First-principles data

According to r²SCAN with HSE06 band edges, the Mg<sub>Li</sub> defect in Li<sub>2</sub>B<sub>6</sub>O<sub>9</sub>F<sub>2</sub> (space group No. 9) (4a (0.08, 0.25, 0.17), allowed μ<sub>i</sub> giving the lowest defect ΔH<sub>f</sub>) has a defect formation enthalpy with the Fermi energy at midgap of 0.52 eV.
According to DFT-HSE06, the V<sub>Sb</sub> defect in SnSb<sub>2</sub>Te<sub>4</sub> (space group No. 166) has an acceptor level (0/-1) above E<sub>v</sub> of 0.00 eV, an acceptor level (0/-1) below E<sub>c</sub> of 0.46 eV, a double acceptor level (-1/-2) above E<sub>v</sub> of 0.00 eV, a double acceptor level (-1/-2) below E<sub>c</sub> of 0.46 eV, a triple acceptor level (-2/-3) above E<sub>v</sub> of 0.00 eV and a triple acceptor level (-2/-3) below E<sub>c</sub> of 0.46 eV.
According to DFT-r2SCAN, a random alloy of Ta0.75Ti0.25B2 (space group P6/mmm) has an average Ta–B nearest-neighbor distance of 2.42 Å and an average Ti–B nearest-neighbor distance of 2.40 Å.
According to DFT-r2SCAN, the dilute limit of Ga doping in SrCo<sub>2</sub>Ge<sub>2</sub> (space group No. 139) (remark: it replaces Ge) has a solution energy referenced to the solute chemical potential at saturation of 0.54 eV and a volume change of the host lattice of 0.4 Å³ per solute atom.
According to DFT-r2SCAN, the perovskite LiNiH<sub>3</sub> (110) surface (top layer LiNiH, then 2 H) has a work function Φ of 4.14 eV.
At the r²SCAN+rVV10 with HSE06 band edges level, the N<sub>Se</sub> defect in Mo<sub>2</sub>SeS<sub>3</sub> (space group No. 156) (in the growth environment that most promotes this defect) shows an E<sub>form</sub> at the VBM (q = 0) of 1.39 eV and an E<sub>form</sub> at the VBM (q = -1) of 1.68 eV.
According to DFT-r2SCAN, the B2 HfRh (100) surface (top layer half a layer of Rh, then Hf) has a surface relaxation Δz of the outer Rh atoms (relative to the slab center, outward positive) of -0.31 Å.
According to r²SCAN with HSE06 band edges, the O<sub>N</sub> defect in MoN<sub>2</sub> (space group No. 194) (assuming phase equilibrium with the bulk decomposition products) has an E<sub>form</sub> at the VBM (q = +1) of 1.61 eV, an E<sub>form</sub> at the VBM (q = 0) of 2.40 eV and an E<sub>form</sub> at the VBM (q = -1) of 3.41 eV.
At the r²SCAN+rVV10 level, Cs3SmP2S8(1 0 1) surface (space group #14) (Cs (out of CsS) termination above a half-occupied layer of S, S, S (out of CsS), CsS, 2 P (out of CsP2S), CsS (out of CsP2S), Sm, 2 S, Cs (out of CsS), 2 S, a half-occupied layer of S, S, S (out of CsS) and 2 S) (remark: 4f levels left out) shows a position of filled surface states above the valence band edge of 0.20 eV and a mean tensile surface stress (τ<sub>11</sub> + τ<sub>22</sub>)/2 of 0.1 N/m.
At the r²SCAN with HSE06 band edges level, the F<sub>S</sub> defect in Cu<sub>2</sub>AlBS<sub>4</sub> (space group No. 82) shows an unpaired-spin count for q = +1 of 0.00, an unpaired-spin count for q = 0 of 1 and an unpaired-spin count for q = -1 of 0.00.
At the r²SCAN with HSE06 band edges level, the Ag<sub>K</sub> defect in β-K<sub>2</sub>CO<sub>3</sub> (crystallographic site 4e, x/a = 0, y/b = 0.33, z/c = 0.25) shows an unpaired-spin count for q = +1 of 1, an unpaired-spin count for q = 0 of 0.00 and an unpaired-spin count for q = -2 of 0.00.
According to DFT-r2SCAN, the dilute limit of Te doping in AlB2-type ScB<sub>2</sub> (space group No. 191) (remark: it replaces B) has a solution energy referenced to the solute chemical potential at saturation of 4.30 eV, a volume change of the host lattice of 19.2 Å³ per solute atom and a strongest solute–vacancy binding energy among neighboring sites of 2.72 eV.
At the DFT-r2SCAN level, the type-II clathrate CsNa<sub>2</sub>Si<sub>17</sub> (110) surface (top layer CsNaSi<sub>5</sub>, then Si) shows a work function Φ of 3.26 eV.
At the DFT-HSE06 level, BiCuP<sub>2</sub>Se<sub>6</sub> (space group No. 148) shows a calculated single-layer band gap of 2.24 eV.
According to DFT-r2SCAN, the L21 Rh<sub>2</sub>CuSn (100) surface (top layer half a layer of CuSn, then 2 Rh) has a surface relaxation Δz of the outer Cu atoms (relative to the slab center, outward positive) of -0.14 Å and a surface relaxation Δz of the outer Sn atoms (relative to the slab center, outward positive) of -0.22 Å.
According to HSE06 on a learned potential's paths, O migration by the vacancy mechanism in La3YO6 (space group R-3) (charge: -2, path: the easiest) has an E<sub>m</sub> of 0.77 eV.